According to transition-state theory on r2SCAN+rVV10 (no better than guessing on published processes), the initial uptake of methylsilane with no inhibitor on bare Si(100), with buckled dimers (p(2×2)) versus amorphous Si2N2O with 1.7 NH2, 3.4 OH and 3.4 NH per nm² (precursor gas at 10 Pa) (remark: this method missed its lab check on sticking probabilities; first steps on ideal surfaces, not a film's selectivity; one patch of a glass that a learned potential made; the limits are for a further step that takes 1 s or no time; the slab has a lower form; this approach missed its lab check on selectivity; uptake on bare Si may be too low) has a lower limit of log10 of the uptake rate on bare Si over that on Si2N2O (600 °C) of 6.3 and a upper limit of log10 of the uptake rate on bare Si over that on Si2N2O (600 °C) of 7.3.